pristine Mo(110), C atom (bonded to 3 H and C; one of 2 alike) of intact adsorbed Hf(MeCp)2Me(OMe), coverage 0.65 per nm² by RPBE ΔSCF on r2SCAN+rVV10 geometries (remark: not checked against measurements; partly dissociated, with a bond stretched by over 18%; at best metastable, as a reacted form is lower) => core-level C 1s binding-energy shift (relative to C bonded to 3 H and C in gaseous Hf(MeCp)2Me(OMe), after adding the adsorbate-free surface's work function) -0.92 eV
β-Si₃N₄(10-10) slab terminated by 4.5 NH₂ and 4.5 NH per square nanometer of surface, C atom (bonded to 3 H and Ga; C-Ga 2.00 Å; one of 2 alike) of intact adsorbed GaMe3, coverage 0.76 per nm² by HSE06 ΔSCF on r2SCAN+rVV10 geometries (remark: not checked against measurements) => E_B(C 1s) − E_B(C 1s, C bonded to 3 H and Ga in gas-phase GaMe3) -1.94 eV
amorphous HfO2 with 6.7 OH per nm², C atom (bonded to 3 H and Si; one of 2 alike) of intact adsorbed SiMe2Cl2, coverage 0.84 per nm² by r2SCAN ΔSCF on r2SCAN+rVV10 geometries (remark: not checked against measurements; one small patch, and a learned potential made the glass; at best metastable, as a reacted form is lower; a bond of the surface opens) => core-level C 1s binding-energy shift (relative to C bonded to 3 H and Si in gaseous SiMe2Cl2) -1.58 eV, initial-state part of the C 1s shift (relative to C bonded to 3 H and Si in gaseous SiMe2Cl2) -0.50 eV, final-state (screening) part of the C 1s shift (relative to C bonded to 3 H and Si in gaseous SiMe2Cl2) -1.08 eV
silanol-terminated SiO₂ (α-cristobalite, (101) face) with 4.9 single ≡Si–OH sites per nm², C atom (in C13H17HfO4; bonded to H, 2 C and Hf; C-C 1.41 to 1.42 Å, C-Hf 2.53 Å; one of 4 alike) of the adsorbed product of the step O-Hf(MeCp)2(OMe)* + O3 → O-Hf(MeCp)(OMe)(MeCpO3)* (earlier: Hf(MeCp)2Me(OMe) binds at O-H and loses Me as CH4), coverage 0.61 per nm² by PBEsol ΔSCF on r2SCAN+rVV10 geometries (remark: not checked against measurements; the product may have lower forms) => core-level C 1s binding-energy shift (relative to C bonded to H, 2 C and Hf in gaseous Hf(MeCp)2Me(OMe), a mean over 4 such atoms) 0.48 eV
ZrO₂(-111) (monoclinic, hydroxylated, bridging OH at 4.5 nm⁻²), C atom (bonded to O and Ru; one of 2 alike) of intact adsorbed RuCpEt(CO)2, coverage 0.75 per nm² by r2SCAN ΔSCF on r2SCAN+rVV10 geometries (remark: not checked against measurements) => core-level C 1s binding-energy shift (relative to C bonded to O and Ru in gaseous RuCpEt(CO)2) -0.28 eV, initial-state part of the C 1s shift (relative to C bonded to O and Ru in gaseous RuCpEt(CO)2) 0.86 eV, final-state (screening) part of the C 1s shift (relative to C bonded to O and Ru in gaseous RuCpEt(CO)2) -1.14 eV
alpha-aluminum oxide (space group R-3c, No. 167), complex formed by hafnium substituting for aluminum and carbon substituting for oxygen, charge +1, atom: C with 1 O at 1.73 Å, 3 Al at 1.97 to 2.01 Å and 1 Hf at 2.17 Å, part of the defect by r2SCAN ΔSCF (remark: such values missed their lab check; less sure, as charge may have moved towards the hole) => C 1s core-level shift with respect to C_Al in the +1 charge state -8.46 eV, final-state contribution to the C 1s core-level shift relative to C on the Al site in charge state +1 -0.67 eV
4H-SiC slab with SiO₂-covered polar surfaces, C atom (bonded to 1 C at 1.69 Å and 3 Si at 1.91 to 1.96 Å; bonded to the added C; 6.4 Å into the 4H-SiC from the interface at the Si face (0001) of 4H-SiC) at C on Si's site (charge 0; 5.8 Å into the 4H-SiC from the interface at the Si face (0001) of 4H-SiC) in a stack by HSE06 ΔSCF (remark: atoms' shifts narrowly missed their lab check; one small model of the interface) => ΔE_B(C 1s) relative to the same atom in the defect-free system 0.65 eV
pristine Ru(0001), C atom (bonded to 2 H, N and C; one of 4 alike) of intact adsorbed SiH2(NEt2)2, coverage 0.63 per nm² by RPBE ΔSCF on r2SCAN+rVV10 geometries (remark: not checked against measurements; at best metastable, as a reacted form is lower) => core-level C 1s binding-energy shift (relative to C bonded to 2 H, N and C in gaseous SiH2(NEt2)2, after adding the adsorbate-free surface's work function) -1.09 eV
Si(100)-(2×1), with one F on each dimer atom, C atom (in C2H5O; bonded to 2 H, O and C) of reacted Si(OEt)4 (split into C6H15FO3Si (with F from the slab, with no bond to the surface) and C2H5O (on Si)), coverage 0.85 per nm² by HSE06 ΔSCF on r2SCAN+rVV10 geometries (remark: not checked against measurements; other products may be lower) => C 1s core-electron binding-energy shift referenced to the C with 2 H, O and C neighbours in gas-phase tetraethoxysilane -0.21 eV
bare AlN(10-10), C atom (in C2H6N; bonded to 3 H and N; one of 2 alike) of reacted Ta(NMe2)5 (split into C8H24N4Ta (on Al and N) and C2H6N (on Al)), coverage 0.59 per nm² by HSE06 ΔSCF on r2SCAN+rVV10 geometries (remark: not checked against measurements; other products may be lower) => C 1s binding energy shift with respect to C bonded to 3 H and N in gaseous pentakis(dimethylamido)tantalum -0.59 eV
pristine Ir(111), C atom (in C10H9Co2O4; bonded to 3 H and C; one of 3 alike) of reacted dicobalt hexacarbonyl tert-butylacetylene (split into C10H9Co2O4 (on Ir), 2 × CO (on Ir) and H (on Ir)), coverage 0.63 per nm² by r2SCAN ΔSCF on r2SCAN+rVV10 geometries (remark: not checked against measurements; other products may be lower; a charge-transfer final state, so the main line may lie higher) => core-level C 1s binding-energy shift (relative to C bonded to 3 H and C in gaseous CCTBA, after adding the adsorbate-free surface's work function) -1.35 eV, final-state (screening) part of the C 1s shift (relative to C bonded to 3 H and C in gaseous CCTBA, after adding the adsorbate-free surface's work function) -1.58 eV
clean GaN(10-10) surface, C atom (in C6H18HfN3; bonded to 3 H and N; one of 6 alike) of the adsorbed product of the step Hf(NMe2)4 → Hf(NMe2)3* + NMe2*, coverage 1.01 per nm² by PBEsol ΔSCF on r2SCAN+rVV10 geometries (remark: not checked against measurements; the product may have lower forms) => core-level shift of C 1s, referenced to C bonded to 3 H and N in isolated Hf(NMe2)4, mean of 8 such atoms 0.43 eV
bare Cu(111), C atom (bonded to 2 C, and to 3 Cu of the surface; one of 2 alike) of intact adsorbed 3-hexyne, coverage 0.67 per nm² by PBEsol ΔSCF on r2SCAN+rVV10 geometries (remark: not checked against measurements) => core-level C 1s binding-energy shift (relative to C bonded to 2 C in gaseous hexyne, after adding the adsorbate-free surface's work function) -1.08 eV
Si0.5Ge0.5(100), with OH on each dimer's Si and H on its Ge, on alternate sides of the row, C atom (in C2H4; bonded to 2 H and C, and to Si of the surface) of reacted C2H4 (inserted into a surface Ge-Si bond), coverage 0.82 per nm² by PBEsol ΔSCF on r2SCAN+rVV10 geometries (remark: not checked against measurements; one random arrangement of the alloy; other products may be lower) => C 1s core-level shift with respect to C bound to 2 H and another C in gaseous C₂H₄ -2.44 eV